1. sphalerite-structure ZnO:(Li,In) with 4.17 at.% Li and 4.17 at.% In relative to all cations, stress-free, one quasi-random Zn44Li2In2O48 cell: DFT (LDA) (remark: not checked against measurements) ΔE relative to wurtzite 23.2 meV per formula unit
2. amorphous InGaZnO4 (cooled at 3 K/ps), O atom (bonded to 3 In and 1 Ga; 3.09 Å from the defect) at an O vacancy (charge +2; the missing O was bonded to 1 In and 2 Ga; nearest metals Ga at 2.4 Å, Zn at 2.7 Å, Ga at 2.7 Å, In at 2.8 Å and Zn at 2.8 Å): HSE06 on r²SCAN geometries (remark: such values missed their lab check; a learned potential made the glass) ¹⁷O quadrupolar coupling constant C_Q -3.78 MHz
3. bare tungsten(110), reaction C3H9Si* + H2O → C3H10OSi + H* at a full inhibitor layer of chlorotrimethylsilane (bound by SiMe3Cl → SiC3H9* + Cl*; 2.0 per nm²), 1.48 nm² cell, gas at 10 Pa: transition-state theory on rev-vdW-DF2//r²SCAN+rVV10 (remark: r2SCAN+rVV10 missed its lab check on layers' densities and losses; with estimated vibrations) Arrhenius activation energy of the gaseous product's desorption step, 250 °C 1.07 eV, log10(k_des/s⁻¹) of the gaseous product at 250 °C 10.3
4. diamond cubic Si in Fd-3m, no. 227, Au_Si-F_i associate, charge 0, spin 1, about Cs symmetry, nucleus: Si with 4 Si at 2.34 to 2.36 Å, 3.73 Å from the atom with the most spin, mean of 2 alike: DFT-HSE06 (remark: the ground state is unsure) atomic spin population (Voronoi partitioning) 0.040 electrons, s-projected spin magnetization within the atom's PAW sphere 0.004 electrons, p-orbital spin population in the atom's PAW sphere 0.014 electrons, d contribution to the site's PAW-sphere spin magnetisation 0.001 electrons